Calculated properties

When Cu3Pd4Ta [I4/mmm] is calculated with r2SCAN, the bulk modulus B is 184 GPa.
We ran r2SCAN on W3Mn8Al [P3m1] and found that its bulk modulus B is 122 GPa.
We ran r2SCAN on Al3Zr3C [Fd-3m] and found that its bulk modulus B is 135 GPa.
We ran r2SCAN on In14Mg20K3 [Pm-3m] and found that its bulk modulus B is 41 GPa.
We ran r2SCAN on Al4ZnCa3O10 [Pca21] and found that its bulk modulus B is 105 GPa.
We ran r2SCAN on AlPt2LaSi [P4/nmm] and found that its bulk modulus B is 141 GPa.
We ran r2SCAN on NbZr3C4 [R-3m] and found that its bulk modulus B is 250 GPa.
We ran r2SCAN on Zn3Zr2Y3 [Immm] and found that its bulk modulus B is 73 GPa.